DFT results

amorphous In-Ga oxide (In:Ga = 1:1), In atom (with a share of the trapped electrons; neighbours O at 2.02, 2.16, 2.38 and 2.53 Å; nearest metal In at 2.94 Å; 1.75 Å from the defect) at an O vacancy (charge 0; the missing O was bonded to 4 In; nearest metals In at 1.7 Å, In at 2.1 Å, In at 2.5 Å, In at 2.6 Å and Ga at 3.8 Å); HSE06 ΔSCF on r2SCAN geometries (remark: not checked against measurements; a learned potential made the glass; includes a lasting rearrangement of the glass); In 3d core-level shift (CLS) from the mean In binding energy in the pristine film: -0.76 eV
β-Si3N4(0001) terminated with 6.0 Cl/nm² and 6.0 NH/nm², Mo(CO)6 adsorbed, 1.50 nm² supercell; transition-state theory on HSE06-D3(BJ)//r2SCAN+rVV10 (remark: not checked against measurements); log10 of the first-order rate constant for molecular desorption in s⁻¹ at 150 °C: 12.4
4H-silicon carbide (space group P63mc, no. 186), interstitial Mo atom (Mo_i), spin-polarized, total moment 1 μB at charge state +1 and 0 μB at charge state 0; HISS; ΔQ (+1/0): 1.11 amu^½ Å; maximum atomic displacement between charge states +1 and 0: 0.08 Å
the aqueous cleavage of the Si-O bond of Si(CH3)(OH)2-OSiH3 (a cluster model of a low-k organosilicate) by water, 3 further explicit waters, in pure water, associative path; B3LYP-D4/C-PCM (remark: this method missed its lab check); ΔG at 25 °C from the lower to the upper of the two points defining the ωB97M-V barrier: 113.3 kJ/mol
clean Mo(110), reaction Hhfac → C5HF6O2* + H* (by C-H scission; Hhfac = hexafluoroacetylacetone (enol)), 1.12 nm² supercell; r2SCAN+rVV10; dTS(C–H) of the bond cleaved in the reaction: 1.42 Å; lower bound on the saddle-point imaginary frequency: 966 cm⁻¹; zero-point energy difference between the transition state and the separated reactants: -0.22 eV
clean W(110), (cyclopentadienyl)tris(dimethylamido)zirconium adsorbed on a full inhibitor layer of aniline (bound by aniline → C6H6N* + ½ H2; 2.0 per nm²), less one molecule per cell,, 1.48 nm² supercell; r2SCAN+rVV10 (remark: not checked against measurements); molecular ΔE_ads (negative for binding): -1.66 eV
clean NiSi(010) slab (Miller indices referred to the Pnma cell with b shortest), Cl atom (bonded to Al, and to Si of the surface) of intact adsorbed AlCl3, 0.89 nm⁻² coverage; r2SCAN ΔSCF on r2SCAN+rVV10 geometries (remark: not checked against measurements; the thin slab distorts; the surface is metastable, as it has a lower form); ΔBE(Cl 2p3/2) vs. Cl bonded to Al in AlCl3(g) (adsorbate-free surface work function Φ added): -2.19 eV; Cl 2p3/2 binding-energy shift excluding final-state relaxation, relative to Cl bound to Al in gaseous AlCl3 and aligned to the vacuum level by adding the adsorbate-free work function: 0.70 eV; final-state term of ΔBE(Cl 2p3/2) vs. Cl bonded to Al in gas-phase AlCl3, after adding the work function Φ of the adsorbate-free surface: -2.89 eV
monoclinic β-Ga2O3 (C2/m) with 8.33% of the Ga atoms replaced by Sc (3.2×10²¹ cm⁻³), periodic neutral impurity centers, 6 O in the first coordination shell, pristine r2SCAN lattice vectors, non-SOC calculation; HSE06 on r2SCAN geometries (remark: not checked against measurements); CB velocity ratio (doped/undoped, corrected for zone folding, at the EF expected for 1 e⁻ per dopant): 0.96; spectral weight retained by the unfolded CB at the energy that one electron per dopant would fill it to: 92 %; Sc-derived fraction of the conduction band (CB) at the nominal Fermi level for one electron per impurity: 3.1 %; pre-doping CB weight on the replaced atom at EF for 1 e⁻ per dopant: 4.1 %